DFT results

formula  space group  system  theory  remark  result  experiment
NaScTe2  P-3m1  -  PBEsol on HSE06 bands + spin-orbit coupling  -  isotropic average of the electron mobility at T = 300 K 19.98 cm²/Vs; electron mobility (⊥ c, 300 K) 26.59 cm²/Vs; electron mobility along the c axis at 300 K 6.763 cm²/Vs; orientation-averaged mobility of holes at 300 K 112.4 cm²/Vs; in-plane (ab) hole mobility at 300 K 158.6 cm²/Vs; mobility of holes in the c direction at 300 K 19.95 cm²/Vs  -
Al3P2Sb  I-4m2, #119  -  PBEsol on HSE06 bands + spin-orbit coupling  doubtful  isotropic average of the electron mobility at T = 300 K 374.5 cm²/Vs; electron mobility (⊥ c, 300 K) 405.6 cm²/Vs; electron mobility along the c axis at 300 K 312.2 cm²/Vs; mean mobility of electrons parallel to the strained plane at T = 300 K 405.6 cm²/Vs; electron mobility μe normal to the strain plane at 300 K 312.2 cm²/Vs; orientation-averaged mobility of holes at 300 K 530.7 cm²/Vs  -
zinc-blende BP  F-43m  +2% uniaxial strain along [110]  PBEsol on HSE06 bands + spin-orbit coupling  -  isotropic average of the electron mobility at T = 300 K 1143 cm²/Vs; μe along the stress axis at 300 K 2074 cm²/Vs; μn (⊥ stress, avg., 300 K) 677.1 cm²/Vs; orientation-averaged mobility of holes at 300 K 2454 cm²/Vs; hole mobility parallel to the applied stress at 300 K 2804 cm²/Vs; μp (⊥ stress, avg., 300 K) 2279 cm²/Vs  unstrained BP (adamantine, F-43m): hole mobility = 500 cm²/(V s) (300 K, Hall mobility); unstrained BP (zincblende, F-43m): electron mobility = 120 cm²/(V s)
SrSiO3  Pm-3m, #221  +3% [110] uniaxial strain  PBEsol on HSE06 bands + spin-orbit coupling  -  isotropic average of the electron mobility at T = 300 K 283.2 cm²/Vs; μe along the stress axis at 300 K 301.6 cm²/Vs; μn (⊥ stress, avg., 300 K) 274.1 cm²/Vs  -
ScInAl2N4  R-3m, #166  ε_biax = -2.4% in the (0001) plane  PBEsol on HSE06 bands + spin-orbit coupling  -  isotropic average of the electron mobility at T = 300 K 246.3 cm²/Vs; mean mobility of electrons parallel to the strained plane at T = 300 K 267.3 cm²/Vs; electron mobility μe normal to the strain plane at 300 K 204.4 cm²/Vs; average hole mobility in the strained plane at 300 K 75.99 cm²/Vs  -
Sc2InN3  Immm  -  PBEsol on HSE06 bands + spin-orbit coupling  -  isotropic average of the electron mobility at T = 300 K 315.9 cm²/Vs; μe along the stress axis at 300 K 344.2 cm²/Vs; μn (⊥ stress, avg., 300 K) 301.7 cm²/Vs; orientation-averaged mobility of holes at 300 K 151.2 cm²/Vs; hole mobility parallel to the applied stress at 300 K 132.2 cm²/Vs; μp (⊥ stress, avg., 300 K) 160.7 cm²/Vs  -
MgGeSe2  P-3m1, #164  -  PBEsol on HSE06 bands + spin-orbit coupling  -  isotropic average of the electron mobility at T = 300 K 265.2 cm²/Vs; electron mobility (⊥ c, 300 K) 311.6 cm²/Vs; electron mobility along the c axis at 300 K 172.5 cm²/Vs; orientation-averaged mobility of holes at 300 K 23.97 cm²/Vs; in-plane (ab) hole mobility at 300 K 18.84 cm²/Vs; mobility of holes in the c direction at 300 K 34.24 cm²/Vs  -
MgZn2O3  Imm2, #44  -  PBEsol on HSE06 bands + spin-orbit coupling  -  isotropic average of the electron mobility at T = 300 K 222.4 cm²/Vs  -